DFT results

RPBE predicts that a substitutional gold impurity at the Σ5 (210)[001] symmetric tilt grain boundary in face-centered cubic copper (GB coverage: 1 Au/(0.14 nm²), loading: tension along the GB normal, T: 0 K, lateral lattice: fixed, bicrystal: 30 sites, min. width: 3.6 Å, GB spacing: 12 Å) (remark: not checked against measurements; too small to tell from the scatter between runs) has a change in ideal tensile strength relative to the clean grain boundary of -1.4 %.
RPBE predicts that lead substituted into the Σ9 (221)[1-10] symmetric tilt grain boundary of fcc aluminum (GB coverage: 1 Pb/(0.48 nm²), loading: tension along the GB normal, T: 0 K, lateral lattice: fixed, bicrystal: 80 sites, min. width: 5.6 Å, GB spacing: 14 Å) (remark: not checked against measurements; the boundary with Pb rearranged before its highest stress; the clean boundary rearranged before its highest stress) has a change in ideal tensile strength relative to the clean grain boundary of -22.5 %.